## Sn(100) on Sr-ended SrSnO3(010) (orthorhombic perovskite structure)
r²SCAN+rVV10 with HSE06 band edges results
n-type Schottky barrier height: 0.252 eV

## Tl on CdZnTe2(001)
r²SCAN with HSE06 band edges results
remark: this method failed a lab check: a barrier's change between two contacts on one III–V crystal; this method failed a lab check: a barrier's change between two nitrides or other such compounds on Si or Ge
n-type Schottky barrier height: 0.782 eV
p-type Schottky barrier height: 0.695 eV

## hexagonal close-packed Os(0001) on top of cubic MgAl2O4(111), fit 2
r²SCAN+rVV10 with HSE06 band edges results
remark: this method failed a lab check: a barrier's change between two metals on one substrate
n-type Schottky barrier height: 2.61 eV
p-type Schottky barrier height: 4.66 eV

## hexagonal Ru(0001) on top of cubic InP(111)B
r²SCAN+rVV10 with HSE06 band edges results
remark: this method failed a lab check: a barrier's change between two metals on one substrate
n-type Schottky barrier height: 0.166 eV
p-type Schottky barrier height: 1.22 eV
measured: Ru on InP: Schottky barrier for holes = 0.57 eV ((100) face, p-type, in air)

## Sr5Si3/Si(100)
r²SCAN with HSE06 band edges results
n-type Schottky barrier height: 0.190 eV
p-type Schottky barrier height: 0.929 eV

## P-6m2 WC(10-10) on P4/nmm BaHI(001)
r²SCAN+rVV10 with HSE06 band edges results
remark: this method failed a lab check: a barrier's change between two metals on one substrate
n-type Schottky barrier height: 2.48 eV
p-type Schottky barrier height: 1.02 eV

## Pm-3m YPt3(110) on I-42d MgGeAs2(110)
r²SCAN+rVV10 with HSE06 band edges results
remark: this method failed a lab check: a barrier's change between two metals on one substrate
n-type Schottky barrier height: 0.971 eV
p-type Schottky barrier height: 0.542 eV

## face-centered cubic Pt(100) on top of tetragonal ThOS(001)
r²SCAN+rVV10 with HSE06 band edges results
remark: this method failed a lab check: a barrier's change between two metals on one substrate
n-type Schottky barrier height: 0.0264 eV
p-type Schottky barrier height: 1.82 eV

## Au(111) bonded to MgWO4(010)
r²SCAN+rVV10 with HSE06 band edges results
n-type Schottky barrier height: 1.91 eV

## monolayer MoSe2 on Rh(111)
r²SCAN+rVV10 with HSE06 band edges results
remark: this method failed a lab check: a barrier's change between two contacts, against spectra
n-type Schottky barrier height: 0.920 eV
p-type Schottky barrier height: 0.885 eV

## face-centered cubic Au(111) on top of cubic AlP(111)B, fit 2
r²SCAN+rVV10 with HSE06 band edges results
remark: this method failed a lab check: a barrier's change between two metals on one substrate
n-type Schottky barrier height: 0.846 eV
p-type Schottky barrier height: 1.42 eV

## hexagonal Hf3Al3C5(0001) on top of ε-GaSe(0001)
r²SCAN+rVV10 with HSE06 band edges results
remark: this method failed a lab check: a barrier's change between two metals on one substrate
n-type Schottky barrier height: 0.583 eV
p-type Schottky barrier height: 1.20 eV

## hexagonal Ti2GaC(0001) on top of hexagonal WS2(0001)
r²SCAN+rVV10 with HSE06 band edges results
remark: this method failed a lab check: a barrier's change between two metals on one substrate
n-type Schottky barrier height: 0.495 eV
p-type Schottky barrier height: 1.01 eV

## body-centered cubic Na(110) on top of tetragonal AlGaAs2(100) [zincblende (110)]
r²SCAN+rVV10 with HSE06 band edges results
remark: this method failed a lab check: a barrier's change between two metals on one substrate
n-type Schottky barrier height: 0.749 eV
p-type Schottky barrier height: 1.00 eV

## a-Zr0.7Al0.3O1.85/GaN stack
r²SCAN with hybrid band edges results
remark: a learned potential made the glass; this method failed a lab check: barrier for electrons
conduction band step from GaN to Zr0.7Al0.3O1.85: 1.50 eV

## monolayer HfS2 on PtTe2
r²SCAN+rVV10 with HSE06 band edges results
remark: this method failed a lab check: a barrier's change between two contacts, against spectra
n-type Schottky barrier height: 0.247 eV
p-type Schottky barrier height: 1.81 eV

## 1L α-In2Se3 (tetrahedral In down) contacted by Bi(0001)
r²SCAN+rVV10 with HSE06 band edges results
remark: this method failed a lab check: a barrier's change between two contacts, against spectra
n-type Schottky barrier height: 0.361 eV
p-type Schottky barrier height: 1.18 eV

## hexagonal Sr(0001) on top of monoclinic AlGa3N4(010) [wurtzite (11-20)]
r²SCAN+rVV10 with HSE06 band edges results
remark: this method failed a lab check: a barrier's change between two metals on one substrate
n-type Schottky barrier height: 1.50 eV
p-type Schottky barrier height: 2.24 eV

## hexagonal Zr5Al3C(10-10) on top of cubic GaAs(110)
r²SCAN+rVV10 with HSE06 band edges results
remark: this method failed a lab check: a barrier's change between two metals on one substrate
n-type Schottky barrier height: 0.486 eV
p-type Schottky barrier height: 0.819 eV

## tetragonal TiAlN2(001) [rock salt (100)] on top of rhombohedral ZnTiO3(10-14)
r²SCAN+rVV10 with HSE06 band edges results
remark: this method failed a lab check: a barrier's change between two metals on one substrate
n-type Schottky barrier height: 0.582 eV
p-type Schottky barrier height: 4.18 eV

## Co2Si/AlSb(110)
r²SCAN with HSE06 band edges results
remark: this method failed a lab check: a barrier's change between two contacts on one III–V crystal; this method failed a lab check: a barrier's change between two nitrides or other such compounds on Si or Ge
n-type Schottky barrier height: 0.703 eV
p-type Schottky barrier height: 0.868 eV

## TaGe2/BeTe(110)
r²SCAN with HSE06 band edges results
remark: this method failed a lab check: a barrier's change between two contacts on one III–V crystal; this method failed a lab check: a barrier's change between two nitrides or other such compounds on Si or Ge
n-type Schottky barrier height: 1.96 eV
p-type Schottky barrier height: 0.453 eV

## trigonal Sc2C(0001) on top of hexagonal SrCuAs(0001)
r²SCAN+rVV10 with HSE06 band edges results
remark: this method failed a lab check: a barrier's change between two metals on one substrate
n-type Schottky barrier height: 0.774 eV
p-type Schottky barrier height: -0.250 eV

## Fm-3m Pt(100) on Fd-3m ZnAl2S4(100)
r²SCAN+rVV10 with HSE06 band edges results
remark: this method failed a lab check: a barrier's change between two metals on one substrate
n-type Schottky barrier height: 1.30 eV
p-type Schottky barrier height: 2.11 eV